crystal	space group	system	functional	result	experimental value
trigonal LiNbO₃	-	-	HSE06	length of lattice vector a 5.132 Å; unit cell dimension c 13.85 Å	a = 5.148 Å (trigonal, single crystal)
Co6AgCu7	Amm2	Al substituting for Co (site 6 of 6), 8.33% Al	PBEsol	length of lattice vector a 4.110 Å; unit cell dimension b 2.520 Å; unit cell dimension c 30.93 Å; mean dopant-site bond length (CN = 12) 2.518 Å; ΔV_atom/V_atom 0.792 %	-